First-principles data

formula  system  theory  remark  Δ‡H at 298 K (singlet PES, referenced to separated reactants) [kJ mol⁻¹]
gas-phase formation of Ir(NH₂NH)(CO)₃ and CH₃CHCH₂ from Ir(CH₂CHCH₂)(CO)₃ and N₂H₄ by protonolysis  -  PW6B95-D3(BJ)//ωB97X-D3(BJ)  the same calculation in ωB97M-V missed its lab check on activation energies  67.1
gas-phase reaction Si(OCH3)3(CH2CH2CH3) + Si(NH2)4 → Si(NH2)3(NHSi(OCH3)2(CH2CH2CH3)) + CH3OH  second reactant: a molecular model of an amino group; surface modeled: silicon nitride  ωB97M-V//ωB97X-D3(BJ)  not checked against measurements  105.0